DFT results

r2SCAN gives ZrAuCd2 (P4/mmm) (remark: without LO-TO splitting) a highest optical phonon frequency at Γ of 189 1/cm.
r2SCAN+D3(BJ) predicts that GaAl4N5 (R3m) has a V/N of 10.5 Å³/atom.
HSE06 predicts that BaCuAl2 (R-3m) (in the BaPtAl2 lattice) has a theoretical bandgap of 0.00 eV.
r2SCAN predicts that ZnS (P3m1) ((11-20) plane strained biaxially by +1%) has an out-of-plane strain ε⊥ for the (11-20) orientation of -0.744 %.
WC predicts that BaSrCu2Zn2 (P-3m1) has a formation energy per atom of -0.06 eV per atom.
rev-vdW-DF2 predicts that HfPdIn2 (P4/mmm) has a V/N of 19.7 Å³/atom.
r2SCAN predicts that Mg3Cd3Se2Te4 (P3m1) has a V/N of 32.0 Å³/atom.
r2SCAN gives Au3Zn (P4/mmm) a formation energy per atom of -0.13 eV per atom.